DFT results

compound  symmetry  method  remark  ΔE<sub>mix</sub> vs. P3m1 SbSeCl and P3m1 SbSeBr [meV atom⁻¹]
Sb<sub>2</sub>Se<sub>2</sub>BrCl  No. 6  HSE03  doubtful: it includes the strain energy of another functional's geometry  -0.156